Calculated properties

According to RPBE//rev-vdW-DF2, atomic N on acac-precovered Ru(0001) (2.5 acac/nm²) (1.59 nm² cell, acac: acetylacetonate) (remark: the same calculation in rev-vdW-DF2 missed its lab check on clean surfaces; the clean surface's cell may differ in width) has a change in adsorption energy from the clean surface (positive if weaker) of 0.03 eV. According to LAK ΔSCF on r²SCAN geometries, an O atom (neighbours Zn at 1.92 Å (which has 4 O), Zn at 2.00 Å (4 O), Zn at 2.16 Å (4 O), In at 2.16 Å (5 O); 2.33 Å from the defect) at an O vacancy holding one H (charge +1; as H on metal; the missing O was bonded to 3 In and 1 Zn; nearest metals In at 2.0 Å, Zn at 2.3 Å, In at 2.4 Å, In at 2.5 Å and Zn at 2.8 Å) in amorphous indium gallium zinc oxide with an atomic ratio of In:Ga:Zn = 2:1:3 (remark: not checked against measurements; a learned potential made the glass; without the cell's charged background, about 0.2 eV higher per unit of positive charge) has a core-level O 1s binding-energy shift (relative to its element's mean in the defect-free film) of -0.36 eV. At the ωB97M-V/C-PCM//B3LYP-D4 level, the aqueous cleavage of the Si-Si bond of Si(OH)$_3$-Si(OH)$_3$ (a cluster model of silicon) by water (associative route in pure H₂O, 3 explicit waters in addition to the reactants) (remark: this method missed its lab check) shows a Gibbs energy of the reactant complex relative to the separated reactants (25 °C) of 9.0 kJ/mol, a Gibbs energy of the first intermediate relative to the separated reactants (adduct, 25 °C) of 92.1 kJ/mol, a Gibbs energy of the second transition state relative to the separated reactants (Si-Si breaks, 25 °C) of 115.9 kJ/mol, a Gibbs energy of the second intermediate relative to the separated reactants (with the bond broken and a new group on the center, 25 °C) of 61.3 kJ/mol, a Gibbs energy of the third transition state relative to the separated reactants (3 H transfers, 25 °C) of 93.9 kJ/mol and a Gibbs energy of the product complex relative to the separated reactants (25 °C) of -130.6 kJ/mol. According to r²SCAN molecular dynamics, a recoiling Sb atom in Sb2Te3 (tetradymite structure, bonded to 6 Te, 140-atom cell at 0 K, at r2SCAN+rVV10's lattice, kicked about 3° off [10-10], 42° from pointing at a bonded neighbour, on a line that passes 2.1 Å from the Te atom 2.4 Å ahead) has a greatest kinetic energy of any other atom (after a recoil of 6.91 eV) of 1.2 eV, a greatest kinetic energy of any other atom (after a recoil of 8.29 eV) of 1.4 eV, a greatest kinetic energy of any other atom (after a recoil of 9.09 eV) of 1.4 eV and a greatest kinetic energy of any other atom (after a recoil of 9.95 eV) of 1.7 eV. According to LAK on r²SCAN geometries, an O atom (bonded to 2 In and 2 Zn; 3.67 Å from the defect) at an O vacancy holding one H (charge +1; as H on metal; the missing O was bonded to 3 In and 1 Zn; nearest metals In at 2.3 Å, In at 2.4 Å, In at 2.4 Å, Zn at 2.7 Å and In at 2.9 Å) in amorphous indium zinc oxide with an atomic In:Zn ratio of 2:1 (remark: such values missed their lab check; a learned potential made the glass; the structure isn't a minimum in HSE06; includes a lasting rearrangement of the glass) has a quadrupole coupling C_Q of ¹⁷O of 2.37 MHz. According to r²SCAN+rVV10//rev-vdW-DF2, the reaction Al(hfac)(CH3)* → Al(CH3)* + hfac* on Al/Cu-terminated θ-CuAl2(101) (hfac: hexafluoroacetylacetonate) (remark: this method puts whole depositions too far uphill; the surface itself rearranges) has a reaction energy (each species adsorbed separately) of 0.87 eV. At the r²SCAN molecular dynamics level, a recoiling Ga atom in GaSb (F-43m) (bonded to 4 Sb, 144-atom cell at 0 K, kicked about 3° off [111], 3° from pointing at a bonded neighbour, on a line that passes 0.1 Å from the Sb atom 2.6 Å ahead) shows a farthest excursion of the struck atom (after a recoil of 6.91 eV) of 1.15 Å, a farthest excursion of the struck atom (after a recoil of 8.29 eV) of 1.32 Å, a farthest excursion of the struck atom (after a recoil of 9.95 eV) of 1.50 Å and a farthest excursion of the struck atom (after a recoil of 11.9 eV) of 1.86 Å. According to DD-PBE0, (O$_2$)_i in amorphous In–Ga–Zn–O (In:Ga:Zn = 5:1:6) (for E$_F$ at the CB minimum and a reservoir of O$_2$ gas, at the edge of a void where it settles at charge 0 as triplet O$_2$, one O having zero metal coordination and its partner attached to Zn at 2.32 Å) (remark: a learned potential made the glass; not checked against measurements, and a related check on crystals missed; without dispersion; one site in one model; includes a lasting rearrangement of the glass) has a formation energy (charge -2) of -0.49 eV. According to r2SCAN, an O atom (bonded to 1 In and 2 Ga; 3.53 Å from the defect) at an O vacancy with one H 3.9 Å away (charge -1; as H on metal; the missing O was bonded to 2 In and 1 Ga; the metals nearest to the vacant site are In at 1.6 Å, In at 2.0 Å, In at 2.9 Å, In at 3.5 Å and Ga at 3.5 Å) in InGaZnO$_4$ in a low-density amorphous state at 5.24 g/cm³ (remark: not checked against measurements; a learned potential made the glass; metals trap two of the electrons, and in HSE06 such forms are almost never as stable as charge +1; without the cell's charged background, about 0.2 eV higher per unit of positive charge; with the core hole its sign may differ) has an initial-state O 1s binding-energy shift (relative to its element's mean in the defect-free film) of -0.14 eV and an initial-state O 1s binding-energy shift (relative to the same atom without the defect) of -0.54 eV. According to PBEsol on r²SCAN geometries, La migration by the vacancy mechanism in CoSi2 (Fm-3m) (on Si's site, paired with a vacancy of Si, rich limits set by the pure elements or spontaneous vacancies, ignoring other compounds) (remark: the same calculation in r2SCAN missed its lab check; a structure wasn't relaxed in its final electronic state; an upper bound; diffusion in real samples may be far faster) has an activation energy of diffusion with equilibrium vacancies (Co-rich) of 1.32 eV and an activation energy of diffusion with equilibrium vacancies (Si-rich) of 2.19 eV. According to BEEF-vdW on rev-vdW-DF2 geometries, an ordered monolayer of the alcohol C8H18O (R-OH → RO* + ½ H2, R = octyl) on bare Ni(111) (5.5 molecules per nm², 2 per cell) (remark: this kind of calculation missed its lab check; such changes were mostly too negative) has a change in work function on coating of -2.03 eV. According to r2SCAN, a Zn atom (neighbours O at 1.93, 1.97 and 2.00 Å; H at 1.68 Å; nearest metal Zn at 2.77 Å; 1.68 Å from the defect) at an O vacancy holding one H (charge +1; as H on metal; the missing O was bonded to 1 In and 2 Zn; nearest metals Zn at 1.7 Å, Zn at 1.9 Å, In at 2.2 Å, Zn at 3.3 Å and Zn at 3.5 Å) in amorphous indium zinc oxide with an atomic In:Zn ratio of 1:1 (remark: such values missed their lab check; a learned potential made the glass) has a quadrupole coupling C_Q of ⁶⁷Zn of 16.6 MHz and a field-gradient asymmetry η of 0.55.